compound  system  functional  remark  result
Ti(N(CH3)2)4 adsorbed on Si-terminated C54-TiSi2(111) precovered with 17.6 Ti per nm²  1.82 nm² surface supercell  rev-vdW-DF2  the program warned about an electronic state  ΔΦ<sub>ads</sub> -0.53 eV; maximum harmonic vibrational wavenumber of the adsorbate 3048 cm⁻¹
Ni(acac) adsorbed on Al/Ni-terminated NiAl(110) precovered with 12.8 Al per nm²  0.94 nm² cell, acac: acetylacetonate  rev-vdW-DF2  an adsorbed state may be short-lived  ΔΦ<sub>ads</sub> -0.15 eV; maximum harmonic vibrational wavenumber of the adsorbate 3042 cm⁻¹
Al(C2H5)Cp adsorbed on Al-terminated θ-CuAl2(001)  -  rev-vdW-DF2  a bond is so stretched that an adsorbate may be little more than its pieces  work function change upon adsorption at one adsorbate per 1.46 nm² -0.14 eV; maximum harmonic vibrational wavenumber of the adsorbate 3089 cm⁻¹
C2H2 adsorbed on bare Rh(111)  coverage 1.01 per nm², intact  r2SCAN+rVV10  -  change in work function on adsorption (ΔΦ) -0.35 eV
C<sub>2</sub>H<sub>5</sub> on the Si/Ti-terminated (0001) surface of Ti<sub>5</sub>Si<sub>3</sub>  -  rev-vdW-DF2  the program warned about an electronic state  work function change upon adsorption at one adsorbate per 1.44 nm² -0.34 eV; maximum harmonic vibrational wavenumber of the adsorbate 3033 cm⁻¹
InMe3 on the adsorbate-free Ti(0001) surface  molecular adsorption, coverage 0.84 nm⁻²  r2SCAN+rVV10  partly dissociated, with a bond stretched by over 18%; may include a change of the slab's magnetic state; the slab's magnetism is unchecked; the slab's magnetism is probably much exaggerated; at best metastable, as a reacted form is lower in r2SCAN+rVV10  change in work function on adsorption (ΔΦ) -0.23 eV; size of the Hirshfeld-partitioned spin moment on the adsorbed species 0.23 μB
Al(CH3CH(CH2)CH3)(acac) adsorbed on Al/Sc-terminated Al3Sc(111)  acac: acetylacetonate  rev-vdW-DF2  -  work function change upon adsorption at one adsorbate per 2.03 nm² -0.53 eV; maximum harmonic vibrational wavenumber of the adsorbate 3065 cm⁻¹